First-principles data

r²SCAN run on HgMgTe₂ (No. 166) finished: density = 7.188 g/cm³, mean distance to the nearest neighbour = 3.003 Å
PBE run on NbBiK₂O₆ (No. 225), in the unit cell of K₂TaNbO₆ (remark: doubtful) finished: mean electronic relative permittivity = 5.693, long-wavelength refractive index (mean over directions) = 2.386
MACE-MPA-0 (machine-learned potential) run on Al₂Ga₄N₅P (No. 156) finished: lowest optical phonon at the zone centre (negative if imaginary) = 63.82 cm⁻¹
PBEsol run on Si2N2O (Cmc21), -1.2% biaxial strain in the (010) plane finished: lowest optical phonon at the zone centre (negative if imaginary) = 185.3 cm⁻¹
PBEsol run on RuLiP (No. 189) finished: density of states within about 0.2 eV of the Fermi level = 0.289 states/eV per atom, shear modulus (Hill average) = 77.08 GPa, Young's modulus (Hill average) = 198.5 GPa, elastic constant C11 = 327.0 GPa, elastic constant C12 = 124.7 GPa, elastic constant C13 = 122.2 GPa
RPBE run on CaSO₄ (No. 216), -2% axial strain in the [111] direction (remark: doubtful) finished: hole mass (harmonic mean over directions) = 3.992 m_e
MACE-MPA-0 (machine-learned potential) run on SiGe (No. 187), biaxially strained by -1% in the (10-10) plane finished: volume = 21.6 Å³/atom
PBE run on Ag₂BaSe₂ (No. 164) finished: volume = 27.7 Å³/atom
r²SCAN run on AlGaO₃ (No. 8) finished: formation energy = -2.72 eV/atom
Stillinger-Weber (force field) run on Cd₃ZnS₄ (No. 8), +2% axial strain in the [001] direction finished: volume = 23.8 Å³/atom
optB88-vdW run on pyrite-type CdS₂, uniaxial [111] strain of +3%, laterally clamped finished: calculated band gap = 1.02 eV
PBE+U run on Pb2HfTiO6 (Pmm2) finished: volume = 14.0 Å³/atom
non-SCC DFTB (tight binding) run on alpha-quartz SiO₂, biaxially strained by -2% in the (0001) plane finished: energy relative to the unstrained cell = 2.466 meV/atom, mean in-plane stress, positive in tension = -1.673 GPa
PET-MAD-S 1.6 (machine-learned potential) run on Hg₂SSe (No. 8) finished: lowest optical phonon at the zone centre (negative if imaginary) = 18.56 cm⁻¹
PBEsol run on SiTeH₂ (No. 123) (remark: without LO-TO splitting) finished: highest zone-center phonon frequency = 1310 cm-1
PBE run on CuAg₂ClBr₂ (No. 156) (remark: doubtful: the gap is so narrow that the bands may be inverted) finished: hole mass (harmonic mean over directions) = 1.116 m_e
PW91 run on YLaO₃ (No. 12) (remark: doubtful) finished: hole mass (harmonic mean over directions) = 1.971 m_e
LDA run on InSc₃YN₅ (No. 8), +1.2% axial strain in the [010] direction finished: longest distance from In to its first shell of neighbours = 2.404 Å, mean transverse strain = -0.255 %
PBEsol run on HfTi3O8 (Cm), +2.4% biaxial strain in the (010) plane (remark: doubtful) finished: mean electron effective mass = 2.41 m_e
PBEsol run on rock-salt YN (No. 225), -1.5% axial strain in the [110] direction finished: density = 6.021 g/cm³, mean distance to the nearest neighbour = 2.414 Å, shortest distance from N to its first shell of neighbours = 2.414 Å, longest distance from N to its first shell of neighbours = 2.435 Å, mean transverse strain = 0.307 %; vs measured: unstrained YN (cubic, Fm-3m): density = 5.9 g/cm³ (theoretical (fully dense) density)
r²SCAN+D3(BJ) run on As₂S₃, free-standing 2D crystal finished: electron affinity = 3.36 eV
LDA run on Ga₂InLuO₆ (No. 164) finished: calculated smallest direct gap = 1.775 eV
PBEsol run on K2TiCl4Br2 (Imm2) (remark: doubtful) finished: mean electron effective mass = 1.88 m_e
LDA run on SrCd2PSb (P3m1) finished: volume = 25.1 Å³/atom